DFT results

PET-OMat-S (machine-learned potential) run on AgZn2Ga in P4/mmm, aluminum at the zinc position, sublattice concentration 1/16 finished: substitution energy = 0.09 eV
PBE0@PBE run on beta-cristobalite-type GeO2 in I-42d, (110) surface, 7.2 Å film finished: computed smallest direct gap = 5.035 eV; vs measured: bulk GeO2 (rutile, P42/mnm): band gap = 4.68 eV
DFT (PBEsol) run on Ti5WMn4 in P4/mmm finished: density of states within about 0.2 eV of the Fermi level = 1.174 states/eV per atom, shear modulus (Hill average) = 51.70 GPa, Young's modulus (Hill average) = 142.8 GPa, elastic constant C11 = 313.7 GPa, elastic constant C12 = 144.6 GPa, elastic constant C13 = 148.5 GPa
optB88-vdW run on Cd4Al6O12Te in I-43m finished: computed widest gap near the Fermi level = 2.587 eV, computed gap between filled and empty levels = 2.587 eV
MS-PBEl run on YTiNbIr2 in I-4m2 finished: computed band gap = 0.00 eV
HSE06 hybrid DFT run on Ti6PtTe2 in P-62m, (10-10) surface, 6.2 Å film finished: computed band gap = 0.00 eV
HSE06 hybrid DFT run on MgCd5S2Te4 in P1 finished: computed widest gap near the Fermi level = 1.258 eV, computed gap between filled and empty levels = 1.258 eV
DFT-LDA run on BaSrBiSbO6 in R3, Pb substituting for Bi, 1 in 4 (remark: doubtful) finished: net spin moment of the cell = 0.001 μB, largest spin moment on one atom = 0.000 μB
HSE06 hybrid DFT run on MgYScAl in F-43m, (110) facet, film thickness 10.0 Å finished: work function = 3.93 eV
r2SCAN meta-GGA run on Nb2CSSe, neutral sulfur vacancy in a sheet, supercell size: 35 atoms (remark: doubtful) finished: work function = 5.19 eV
r2SCAN meta-GGA run on ordered Hf0.5Ti0.5Al2 in F-43m, zinc at the aluminum position, sublattice concentration 1/32 finished: substitution energy = -0.12 eV
HSE06 hybrid DFT run on HfPt2, (101) film, about 13 Å thick ({301} on the underlying tetragonal axes) finished: density of states within about 0.2 eV of the Fermi level = 0.324 states/eV per atom
MACE-MPA-0 (machine-learned potential) run on V8Rh in I4/mmm, neutral vanadium vacancy (next to 8 V), Rh-rich environment, 27 atoms per supercell finished: formation energy = 2.72 eV
HISS+SOC run on K3LaF6 in C2/m, (010) surface, 6.7 Å film finished: ionization energy = 9.34 eV
WC run on Ag3PS4 in Pmn21, Bi substituting for Ag (site 1 of 2), 1 in 12 (remark: doubtful: it includes the strain energy of another functional's geometry) finished: substitution energy = 0.51 eV
r2SCAN meta-GGA run on Fe2GeSi in P4/mmm, Al substituting for Si, 1 in 8 finished: lattice constant a = 2.795 Å, lattice constant c = 5.605 Å, mean distance from the doped site to its 8 nearest neighbours = 2.439 Å, change in volume per atom = 0.445 %
r2SCAN meta-GGA run on K2InBiBr6 in R3, Sb substituting for Bi, 1 in 4 finished: computed widest gap near the Fermi level = 1.898 eV, computed gap between filled and empty levels = 1.898 eV
DFT (PBEsol) run on VNi2Al in Fm-3m, copper at the nickel position, sublattice concentration 1/16 finished: substitution energy = 0.61 eV
SCAN+rVV10 run on Ba4ScNb3O12 in Im-3m, neutral boron at an interstitial site, supercell size: 40 atoms finished: density of states within about 0.4 eV of the Fermi level = 0.197 states/eV per atom
DFT-LDA run on K2VBr6, (111) slab, film thickness ~12 Å, plane indexed on the ordered lattice finished: density of states within about 0.2 eV of the Fermi level = 0.721 states/eV per atom, spin polarisation near the Fermi level = 100 %, largest spin moment on one atom = 1.203 μB
r2SCAN meta-GGA run on TlSbSe2 in P1, As substituting for Se (site 1 of 8), 1 in 16 finished: substitution energy = 1.48 eV
r2SCAN meta-GGA run on Ba2AuP in Fm-3m finished: formation energy = -1.06 eV/atom
HSE06 hybrid DFT run on B2 PdCu in Pm-3m, Na substituting for Cu, 1 in 16 (remark: doubtful: the average over energy may be far from the value at the Fermi level itself, and can even change the other way) finished: density of states within about 0.4 eV of the Fermi level = 0.272 states/eV per atom
r2SCAN-L run on Ta10Ge7 in P-31m (remark: doubtful: it includes the strain energy of another functional's geometry) finished: formation energy = -0.25 eV/atom